| compound | symmetry | case | theory | remark | result |
|---|---|---|---|---|---|
| ordered In<sub>0.25</sub>Al<sub>0.75</sub>As | P-43m | Au dopant on an In site (Au<sub>In</sub>), ordered alloy | HSE06 | - | full width at half maximum of the emission band at room temperature for hole capture at charge -2 0.24 eV |
| tetragonal BaTiO3 | P4mm | interstitial Pd | HSE06 | the perfect host is probably unstable at 0 K; a lower state may be missing; this method missed its lab check on levels | full width at half maximum of the emission band at room temperature for hole capture at charge +1 0.74 eV |